Calculated properties

Task: estimate the HSE06+D3(BJ) result for a two-dimensional crystal of HfTeSe4 [P2/m, no. 10] (3 monolayers) (remark: doubtful).
Answer: hole mass (harmonic mean over directions) 0.149 m_e

Q: What does r2SCAN+D3(BJ)-ATM give for Ca2Cu2Ga [Immm]?
A: The formation energy is -0.30 eV per atom.

Task: estimate the r²SCAN result for Sn4Cd5PbSe2Te8 [Amm2, no. 38].
Answer: mean distance from Cd to its 6 nearest neighbours 3.086 Å

Task: estimate the optB88-vdW result for MgRu2Al3 [P4/mmm, no. 123] (remark: doubtful).
Answer: density of states within about 0.4 eV of the Fermi level 0.274 states/eV per atom

Task: estimate the r²SCAN result for SrNiCuZn [R3m, no. 160].
Answer: density of states within about 0.4 eV of the Fermi level 0.475 states/eV per atom

Task: estimate the r²SCAN result for Hf2Ti4SiGeO16 [Immm, no. 71].
Answer: hole mass (harmonic mean over directions) 2.050 m_e, median energy of the optical transitions 7.074 eV and energy of mixing from HfTi2GeO8 and HfTi2SiO8 in the Cmmm structure 2.089 meV/atom

Task: estimate the N12 result for Nb3CN2(10-10) [P-62m, no. 189] (4.4 Å thick layer) (remark: doubtful: it includes the strain energy of another functional's geometry).
Answer: surface energy 2.87 J/m²

Task: estimate the SevenNet-0 (machine-learned potential) result for Hf2S3 [R-3].
Answer: formation energy -1.54 eV per atom

Task: estimate the HSE06 result for Si substituting for Ga in ScIn2GaN4 [C2/m] (1 in 6).
Answer: theoretical widest gap near the Fermi level 1.856 eV and theoretical gap between filled and empty levels 0.000 eV

Q: What does PBEsol give for Se substituting for S in Cs3RbS2 [P-4m2] (1 in 16)?
A: The substitution energy is -0.03 eV.

Task: estimate the LDA result for Na2MnBr2Cl2 [Pmm2, no. 25].
Answer: net magnetic moment 0.71 μB per atom

Q: What does r2SCAN+SOC give for the (10-10) surface of LaPd2Ga [P63/mmc] (11.4 Å film)?
A: The work function is 3.33 eV.